DFT results

formula; symmetry; system; functional; remark; result
CuGdZn; Imm2; -; DFT-PBE; -; bulk modulus K 68 GPa
Co4La4O11; Pm; -; DFT-r2SCAN; -; E_form -2.51 eV per atom
CsNaSe5Sn2; P-1; -; r²SCAN+rVV10; -; E_form -0.81 eV per atom
FeO4Sb; Cmmm; -; r²SCAN+rVV10; -; magnetic moment 0.00 Bohr magnetons per atom
KTbTe2; R-3m; -; r²SCAN+rVV10; 4f moments left out; magnetic moment 0.00 Bohr magnetons per atom
Hf3Os5Sc4; P4/mmm; -; DFT-r2SCAN; -; volume 18.4 Å3/atom
AlNiTi; Cmcm; -; DFT-r2SCAN; -; "largest atomic magnetic moment 0.50 μB; magnetization 0.00 T; magnitude of the spin polarization at the Fermi level 0.0 %; energy gain of the FM state over the most stable alternative spin configuration -1 meV per magnetic atom"
In2Sc; Cmmm; -; DFT-r2SCAN; -; E_form -0.47 eV per atom
Be2Ir2U; I4/mmm; -; DFT-r2SCAN; -; E_form -0.45 eV per atom
F8PbZr; P-4; -; DFT-r2SCAN; -; calculated energy band gap 3.02 eV
Fe2CoRh; F-43m; -; DFT-PBE; -; "largest atomic magnetic moment 2.85 μB; magnetization 1.95 T; magnitude of the spin polarization at the Fermi level 74 %; energy gain of the FM state over the most stable alternative spin configuration 118 meV per magnetic atom"
B2Hf3Ni2Ru3; P2/m; -; DFT-r2SCAN; -; volume 13.3 Å3/atom
I3RbV; P63/mmc; transition: Néel; r²SCAN+rVV10 fit to orders; -; paramagnetic Curie temperature θp by total-energy mapping of magnetic orders -389 K
Cs2SnF6; P-3m1; -; r²SCAN+rVV10; -; bulk modulus K 30 GPa
HfNiP; Pnma; -; DFT-r2SCAN; -; "volumetric mass density 10.84 g/cm³; energy above the lowest-energy combination of other phases 47 meV per atom; cohesive energy per atom 5.91 eV per atom; DOS at the Fermi level 0.44 per eV per atom"
B14Fe2V3; R-3m; -; DFT-r2SCAN; -; magnetic moment 0.00 Bohr magnetons per atom
SrPdGe3; I4mm; -; DFT-r2SCAN; -; E_form -0.57 eV per atom
FH4P; R3m; -; r²SCAN+D4; -; magnetic moment 0.00 Bohr magnetons per atom
AlBaLaO4; P4/mmm; -; DFT-r2SCAN; -; calculated minimum vertical gap between the valence and conduction bands 2.69 eV
LiAlO2; P63mc; -; DFT-r2SCAN; -; ion-clamped dielectric constant (r²SCAN) 2.90
I-Cu2S4W; -; -; HSE06, on the structure from HSEsol, of the electrons alone, at long wavelengths; -; "HSE06 refractive index 2.298; HSE06 birefringence 0.410"
AuBaPt3Rh; P-6m2; -; DFT-r2SCAN; -; E_form -0.45 eV per atom
Cl2O4; P21; -; r²SCAN+D4; -; volume 17.3 Å3/atom
BSnTi2; P-6m2; -; DFT-r2SCAN; -; "volumetric mass density 5.69 g/cm³; energy above the lowest-energy combination of other phases 425 meV per atom; cohesive energy per atom 4.96 eV per atom; DOS at the Fermi level 0.41 per eV per atom"
Cs2TiI6; Fm-3m; gap: HSE06; the Bethe-Salpeter equation (on r²SCAN's bands); -; "Bethe-Salpeter binding energy Eb of the first singlet exciton 0.726 eV; E(first bright exciton) − E(S1) 345 meV; first bright exciton's total oscillator strength 1.00 per nm³; lowest bright exciton oscillator strength for optimally polarised light 1.0 per nm³; energy of the lowest singlet exciton relative to the lowest triplet 104.6 meV"
BaNb3Sn5; P6/mmm; no spin; DFT-r2SCAN; -; "rigidity modulus 46 GPa; Young's modulus E 118 GPa"
Cr2O8SnTi; Imm2; -; r²SCAN+U; -; E_form -2.28 eV per atom
Cr4Mn2SSe7; R3m; -; DFT-r2SCAN; -; volume 21.2 Å3/atom
MnSnSr; P4/nmm; -; r²SCAN+rVV10; -; "largest atomic magnetic moment 4.20 μB; magnetization 0.00 T; energy gain of the FM state over the most stable alternative spin configuration -204 meV per magnetic atom"
VF3; R-3c; double counting: following, kelvin: 600; PBEsol+DMFT at 600 K; -; magnetic-ion contribution to the states at the poorer edge of the DMFT gap (0 if there is no gap or a wide band sets it) 92 %
AsCa2N3; C2/m; -; DFT-HSE06; -; calculated minimum vertical gap between the valence and conduction bands 1.62 eV
Mo2SeTe3; R3m; compare: mixture; LDA against the same mixture; -; energy above the competing phase assemblage in the local-density approximation 12 meV per atom